{"formula": "RbCd4P2Bi", "sg": "No. 166", "xc": "r2SCAN+SOC", "density of states within about 0.2 eV of the Fermi level [states/eV per atom]": 0.080}
{"formula": "IrNi2ZnB", "sg": "P4/mmm", "xc": "optB86b-vdW", "density of states within about 0.2 eV of the Fermi level [states/eV per atom]": 0.255}
{"formula": "Ti2WNi", "sg": "No. 225", "xc": "r2SCAN+rVV10", "density of states within about 0.2 eV of the Fermi level [states/eV per atom]": 0.447, "mean Fermi velocity [10⁵ m/s]": 3.224}
{"formula": "Zn6InSn", "sg": "No. 187", "xc": "PBEsol", "remark": "doubtful", "density of states within about 0.2 eV of the Fermi level [states/eV per atom]": 0.340}
{"formula": "Zr2MoAu", "sg": "No. 225", "xc": "r2SCAN+SOC", "density of states within about 0.2 eV of the Fermi level [states/eV per atom]": 0.781, "mean Fermi velocity [10⁵ m/s]": 3.986}
{"formula": "BaAu2B2", "sg": "No. 139", "case": "lattice parameters set to BaRh2B2 values", "xc": "HSE06", "density of states within about 0.2 eV of the Fermi level [states/eV per atom]": 0.293}
{"formula": "Ta2VCrCo2", "sg": "No. 12", "xc": "HSE06", "density of states within about 0.2 eV of the Fermi level [states/eV per atom]": 0.683, "shear modulus (Hill average) [GPa]": 108.7, "Young's modulus (Hill average) [GPa]": 286.0, "Poisson's ratio (Hill average)": 0.315, "longitudinal speed of sound in a polycrystal [km/s]": 5.730, "transverse speed of sound in a polycrystal [km/s]": 2.977}
{"formula": "Ti2CuB2", "sg": "No. 65", "xc": "PBEsol", "density of states within about 0.2 eV of the Fermi level [states/eV per atom]": 0.405, "shear modulus (Hill average) [GPa]": 150.9, "Young's modulus (Hill average) [GPa]": 361.6, "Poisson's ratio (Hill average)": 0.198, "longitudinal speed of sound in a polycrystal [km/s]": 8.400, "transverse speed of sound in a polycrystal [km/s]": 5.153}
{"formula": "V4SnN2O", "sg": "No. 187", "case": "lattice parameters set to Ti4SnN2O values", "xc": "OFR2", "density of states within about 0.2 eV of the Fermi level [states/eV per atom]": 0.996}
{"formula": "Ti6P", "sg": "No. 162", "xc": "PBEsol", "density of states within about 0.2 eV of the Fermi level [states/eV per atom]": 0.702, "shear modulus (Hill average) [GPa]": 55.16, "Young's modulus (Hill average) [GPa]": 141.9, "elastic constant C11 [GPa]": 209.8, "elastic constant C12 [GPa]": 63.62, "elastic constant C13 [GPa]": 67.55}
{"formula": "Rh3Ru", "sg": "No. 221", "xc": "r2SCAN+SOC", "density of states within about 0.2 eV of the Fermi level [states/eV per atom]": 1.169}
{"formula": "WVS2Se2", "sg": "P3m1", "xc": "PBEsol+SOC", "density of states within about 0.2 eV of the Fermi level [states/eV per atom]": 0.323, "largest spin moment on one atom [μB]": 0.716, "largest orbital moment on one atom, in size [μB]": 0.001}
{"formula": "W2IrCu", "sg": "Cmmm", "xc": "r2SCAN", "density of states within about 0.2 eV of the Fermi level [states/eV per atom]": 0.577, "Drude plasma energy (mean over directions) [eV]": 6.016, "resistivity times mean free path, ρλ (mean over directions) [10⁻¹⁶ Ω m²]": 8.914}
{"formula": "BaCdIn3", "sg": "No. 119", "case": "uniaxially strained by -1% along [100]", "xc": "r2SCAN+SOC", "density of states within about 0.2 eV of the Fermi level [states/eV per atom]": 0.295}
{"formula": "Mn2FeAl", "sg": "No. 123", "xc": "r2SCAN", "remark": "doubtful: it relaxed to a cell whose proportions differ from the given one's by over 8%", "density of states within about 0.2 eV of the Fermi level [states/eV per atom]": 0.476, "mean Fermi velocity [10⁵ m/s]": 3.120, "spin polarisation near the Fermi level [%]": -58.92, "shear modulus (Hill average) [GPa]": 73.57, "Young's modulus (Hill average) [GPa]": 185.8, "elastic constant C11 [GPa]": 177.0}
{"formula": "TiGaB", "sg": "P-6m2", "case": "-0.5% biaxial strain in the (0001) plane", "xc": "LDA", "density of states within about 0.2 eV of the Fermi level [states/eV per atom]": 0.157, "mean Fermi velocity [10⁵ m/s]": 3.029, "energy relative to the unstrained cell [meV/atom]": 0.816, "mean in-plane stress, positive in tension [GPa]": -2.418}